First-principles data

Formula  Symmetry  Theory  Remark  Result
Al2CTe  I-42d  LDA  -  hole effective mass (harmonic mean over directions) 0.428 m_e
SrPtO3  Cmcm  mBJ  -  hole effective mass (harmonic mean over directions) 2.235 m_e
Cd3BiClI2  Pm  r²SCAN  -  hole effective mass (harmonic mean over directions) 0.126 m_e
lead thiosilicate  Ama2  PBEsol  -  hole effective mass (harmonic mean over directions) 0.861 m_e; G_Hill 14.49 GPa; modulus of elasticity (Hill average) 38.41 GPa; Poisson's ratio ν_H in the Hill approximation 0.325; longitudinal sound velocity v_l (polycrystalline) 3.145 km s⁻¹
AgAlSeTe  Cc  mBEEF  -  hole effective mass (harmonic mean over directions) 0.430 m_e
KNaLiVSe4  I-4  HSE06  -  hole effective mass (harmonic mean over directions) 0.943 m_e
Ca4SeTe3  Cmmm  LDA  -  hole effective mass (harmonic mean over directions) 0.335 m_e
Ba3SrAsSbBr2  Pm  PBEsol  doubtful  hole effective mass (harmonic mean over directions) 0.563 m_e